Computed values

compound & symmetry & case & functional & result \\
\hline
monoclinic Pd2GeSi & P2_1, No. 4 & -1.2% biaxial strain in the (001) plane & PBEsol & distance from palladium to the furthest atom in its first coordination sphere 3.280 angstrom; relative change in the (001) interplanar spacing 2.904 % \\
PdNiGeSi & Pmm2 & at 4.5 GPa & PBE & distance from palladium to the furthest atom in its first coordination sphere 2.826 angstrom; ΔV/V0 -3.032 % \\
orthorhombic PdNiSi2 (palladium nickel silicide) & Pmc2_1, No. 26 & -2% biaxial strain in the (100) plane & PBE & distance from palladium to the furthest atom in its first coordination sphere 2.792 angstrom; relative change in the (100) interplanar spacing 2.597 % \\
orthorhombic PtPdSi2 (platinum palladium silicide) & Pmc2_1, No. 26 & - & r2SCAN & distance from palladium to the furthest atom in its first coordination sphere 2.926 angstrom \\
Li2Pt7Pd7 & C2 & +0.5% biaxial strain in the (001) plane & PBEsol & distance from palladium to the furthest atom in its first coordination sphere 2.748 angstrom; relative change in the (001) interplanar spacing -0.407 % \\
orthorhombic BaPd2SbBi & Pmm2, No. 25 & -1.2% biaxial strain in the (001) plane & PBE & distance from palladium to the furthest atom in its first coordination sphere 2.816 angstrom; relative change in the (001) interplanar spacing 1.387 % \\
monoclinic PtPdSe3S & P2_1, No. 4 & -1.5% uniaxial strain along [010] & rev-vdW-DF2 & distance from palladium to the furthest atom in its first coordination sphere 2.454 angstrom; mean ε_trans 0.724 % \\
monoclinic intermetallic Fe9CoPtPd & Pm, No. 6 & -1.6% uniaxial strain along [001] & PBEsol & distance from palladium to the furthest atom in its first coordination sphere 2.968 angstrom; mean ε_trans 0.658 % \\
orthorhombic intermetallic FePtPdNi & Pmmm, No. 47 & -1.2% biaxial strain in the (100) plane & PBEsol & distance from palladium to the furthest atom in its first coordination sphere 2.654 angstrom; relative change in the (100) interplanar spacing 1.539 % \\
Pd2TeSe3 & P21 & -2.25% biaxial strain in the (010) plane & PBEsol & distance from palladium to the furthest atom in its first coordination sphere 2.690 angstrom; relative change in the (010) interplanar spacing 3.030 % \\
monoclinic intermetallic PdAg2Cu3Sn2 & Pm, No. 6 & -2.4% uniaxial strain along [100] & PBE & distance from palladium to the furthest atom in its first coordination sphere 2.975 angstrom; mean ε_trans 0.887 % \\
orthorhombic intermetallic Fe3CoPdNi & Amm2, No. 38 & - & PBEsol & distance from palladium to the furthest atom in its first coordination sphere 2.595 angstrom \\